{"compound": "C8H6BrNS2", "space_group": "P21", "method": "r2SCAN+rVV10", "quadrupole coupling size (Br) [MHz]": 548, "highest NQR line (Br) [MHz]": 274}
{"compound": "Cu10Zn2Sb4S13", "space_group": "I-42m", "method": "r²SCAN", "quadrupole coupling size (Sb) [MHz]": 343, "highest NQR line (Sb) [MHz]": 100}
{"compound": "Zr2Mo3Mn", "space_group": "R-3m", "method": "r²SCAN", "quadrupole coupling size (Mo) [MHz]": 1.98, "highest NQR line (Mo) [MHz]": 0.558, "field gradient Vzz (Mn) [×10²¹ V/m²]": -3.02, "field gradient's asymmetry (Mn)": 0.00, "quadrupole coupling size (Mn) [MHz]": 24.1, "highest NQR line (Mn) [MHz]": 7.24}
{"compound": "Ba2NiCuAs2", "space_group": "P-6m2", "method": "r²SCAN", "quadrupole coupling size (Cu) [MHz]": 48.7, "highest NQR line (Cu) [MHz]": 24.4}
{"compound": "ordered Mo2Ga0.5Al0.5C", "space_group": "P-6m2", "method": "r²SCAN", "quadrupole coupling size (Al) [MHz]": 14.2, "highest NQR line (Al) [MHz]": 4.26, "field gradient Vzz (C) [×10²¹ V/m²]": 0.01}
{"compound": "K2NpBr2Cl4", "space_group": "I4/mmm", "method": "r2SCAN+U", "quadrupole coupling size (Br) [MHz]": 43.4, "highest NQR line (Br) [MHz]": 21.7, "field gradient Vzz (Cl) [×10²¹ V/m²]": 2.52, "field gradient's asymmetry (Cl)": 0.29, "quadrupole coupling size (Cl) [MHz]": 4.98, "highest NQR line (Cl) [MHz]": 2.53}
{"compound": "K2IrTa3O12", "space_group": "R-3m", "method": "r²SCAN", "quadrupole coupling size (Ta) [MHz]": 1489, "highest NQR line (Ta) [MHz]": 319}
{"compound": "SrMg2SnGe", "space_group": "I4mm", "method": "r²SCAN", "quadrupole coupling size (Mg) [MHz]": 1.14, "highest NQR line (Mg) [MHz]": 0.317, "field gradient Vzz (Sn) [×10²¹ V/m²]": 17.2, "field gradient's asymmetry (Sn)": 0.00, "field gradient Vzz (Ge) [×10²¹ V/m²]": 10.3, "field gradient's asymmetry (Ge)": 0.00}
{"compound": "Nb2GaB", "space_group": "P63/mmc", "method": "r²SCAN", "quadrupole coupling size (Ga) [MHz]": 56.4, "highest NQR line (Ga) [MHz]": 28.2, "field gradient Vzz (B) [×10²¹ V/m²]": 0.01}
{"compound": "orthorhombic copper(II) niobate", "method": "r²SCAN", "quadrupole coupling size (Nb) [MHz]": 30.5, "highest NQR line (Nb) [MHz]": 5.05}
{"compound": "Mg8PdBi2", "space_group": "C2/m", "method": "r²SCAN", "quadrupole coupling size (Bi) [MHz]": 124, "highest NQR line (Bi) [MHz]": 20.2}
{"compound": "MnZr2Se4", "space_group": "C2/m", "method": "r²SCAN", "quadrupole coupling size (Zr) [MHz]": 18.8, "highest NQR line (Zr) [MHz]": 5.64}
{"compound": "C12H9ClMnN8", "space_group": "P-1", "method": "r2SCAN+rVV10", "quadrupole coupling size (Cl) [MHz]": 69.7, "highest NQR line (Cl) [MHz]": 34.9}
{"compound": "Cu2MnSnSe3S", "space_group": "Cm", "method": "r²SCAN", "quadrupole coupling size (Mn) [MHz]": 12.1, "highest NQR line (Mn) [MHz]": 3.60, "field gradient Vzz (Sn) [×10²¹ V/m²]": 1.83, "field gradient's asymmetry (Sn)": 0.18, "field gradient Vzz (S) [×10²¹ V/m²]": 10.5, "field gradient's asymmetry (S)": 0.06}
{"compound": "ScTiIr", "space_group": "P-62m", "method": "r²SCAN", "quadrupole coupling size (Ti) [MHz]": 16.5, "highest NQR line (Ti) [MHz]": 3.54}
{"compound": "Sc4Pd2CuAg", "space_group": "R-3m", "method": "r²SCAN", "quadrupole coupling size (Cu) [MHz]": 3.52, "highest NQR line (Cu) [MHz]": 1.76, "field gradient Vzz (Ag) [×10²¹ V/m²]": -1.41, "field gradient's asymmetry (Ag)": 0.00}